Calculated properties

Within DFT-HSE06, selenium substituting for oxygen in monoclinic zirconium(IV) oxide (space group P2_1/c) (charge -1, spin 1/2, on the O site with 3 Zr at a mean 2.09 Å, about C1 symmetry, nucleus: Zr with 6 O at 2.14 to 2.27 Å and 1 Se at 2.49 Å, with the most spin) (remark: hardly checked against measurements for such a metal; much of the isotropic part may be the PAW potential's error; the isotropic part is numerically unsure by about 3 MHz; the orbital term is left out, and may be large; the isotropic part lacks core polarization) is found to have a zirconium-91 principal hyperfine coupling (smallest in magnitude) of 39.4 MHz, a ⁹¹Zr principal hyperfine coupling constant of intermediate magnitude of 56.6 MHz and a zirconium-91 principal hyperfine coupling (largest in magnitude) of 78.9 MHz.
Fluorine substituting for oxygen neighboring yttrium substituting for hafnium in hafnium zirconate (HfZrO4) (space group Pc) (polar orthorhombic phase, Hf and Zr in alternate (001) planes, charge +1, spin 1/2, on the O site with 2 Hf and 1 Zr at a mean 2.11 Å, about C1 symmetry, nucleus: Zr with 7 O at 2.09 to 2.26 Å, 2.12 Å from the atom with the most spin) was studied in DFT-HSE06 (remark: a lower, rearranged state exists; the isotropic part is numerically unsure by about 3 MHz; the isotropic part lacks core polarization), where its zirconium-91 principal hyperfine coupling (smallest in magnitude) equals 10.6 MHz, its ⁹¹Zr principal hyperfine coupling constant of intermediate magnitude equals 10.6 MHz and its zirconium-91 principal hyperfine coupling (largest in magnitude) equals 11.7 MHz.